Computed values

ordered Ga₀.₄Sc₀.₆N (space group C2/m), (010) plane strained biaxially by +3%; GGA-PBEsol; hole mass (harmonic mean over directions): 0.476 m_e; energy relative to the unstrained cell: 21.16 meV/atom; mean in-plane stress, positive in tension: 10.27 GPa
HgReF₆ (space group R3̄); HSE; net magnetic moment: 0.12 μB per atom
Mn3B7O13Br (space group F-43c), spins up-up-down; PBEsol0; net magnetic moment: 0.21 μB per atom
PtCu₁₅ (space group P6̄m2); r²SCAN; lattice constant a: 5.102 Å; lattice constant c: 8.351 Å; density: 10.13 g/cm³; mean distance to the nearest neighbour: 2.529 Å
ZnBi2O6 (space group C2); MACE-MPA-0 (machine-learned potential); volume: 14.0 Å³ per atom
Ga2Se3S2 (space group Cm); mBEEF; mean electron effective mass: 0.27 electron masses
CdHgZn2Te4 (space group Pm); HSE; shortest distance from Te to its first shell of neighbours: 2.664 Å; longest distance from Te to its first shell of neighbours: 2.831 Å
Bi₂RuAlO₆ (space group R3̄); WC; net magnetic moment: 0.10 μB per atom
Nb₂MoRu (space group Fm3̄m); LDA; density of states within about 0.2 eV of the Fermi level: 0.557 states/eV per atom; shear modulus (Hill average): 110.8 GPa; Young's modulus (Hill average): 290.9 GPa; elastic constant C11: 468.5 GPa; elastic constant C12: 154.1 GPa; elastic constant C44: 87.41 GPa
Pd₂Au₅AgHg (space group P1̄), P1̄ configuration, 100% heteroatomic pairs; r²SCAN; density: 16.09 g/cm³; mean distance to the nearest neighbour: 2.853 Å; lattice constant a: 5.035 Å; lattice constant b: 7.655 Å; lattice constant c: 8.729 Å
Ir₇Sb (space group Fm3̄m); GFN1-xTB (tight binding) (remark: without LO-TO splitting); highest zone-center phonon frequency: 221 cm⁻¹
Sc₆PtSe₂ (space group P6̄2m); PET-OMAD-S (machine-learned potential) (remark: without LO-TO splitting); highest zone-center phonon frequency: 272 cm⁻¹
C₂H₇N₃O₂ (space group P1̄); MS1 (remark: doubtful); hole mass (harmonic mean over directions): 3.676 m_e
NbFeIr₂ (space group P4/mmm); HSE (remark: doubtful); elastic constant C44: 149.9 GPa; Poisson's ratio (Hill average): 0.296; longitudinal speed of sound in a polycrystal: 5.335 km/s; transverse speed of sound in a polycrystal: 2.871 km/s; elastic Debye temperature: 390.8 K
WNi₂Zn₃ (space group P4/mmm); AM05; density of states within about 0.2 eV of the Fermi level: 0.434 states/eV per atom
Pb₃SnS₄ (space group Pmn2₁); HSE; calculated smallest direct gap: 1.429 eV
GaAl₆P₆Sb (space group R3m); HSE; calculated smallest direct gap: 0.920 eV
FeCo₂Ge (space group P4/mmm), (001) plane strained biaxially by +1.6%; vdW-DF; density of states within about 0.2 eV of the Fermi level: 0.670 states/eV per atom; mean Fermi velocity: 2.821 10⁵ m/s; spin polarisation near the Fermi level: -45.09 %; largest spin moment on one atom: 2.725 μB
ZnSn₄Se₅ (space group R3̄m); GGA-PBEsol; formation energy: -0.42 eV per atom
P₂TeO₈ (space group C2/m); r2SCAN+D3(BJ); mean electron effective mass: 1.40 electron masses
Ti₃CoPt₂Si₃ (space group P3m1); GGA-PBEsol; calculated band gap: 0.00 eV
AlCoNiCu (space group Pmmm); LDA (remark: doubtful: it relaxed to a cell whose proportions differ from the given one's by over 8%); volume: 10.7 Å³ per atom
V₂Fe₃Pt₃ (space group Pmmm); BLYP (remark: doubtful: it includes the strain energy of another functional's geometry); formation energy: -0.35 eV per atom
Sr₆TaSe₈ (space group Fm3̄m); SevenNet-0 (machine-learned potential); volume: 32.0 Å³ per atom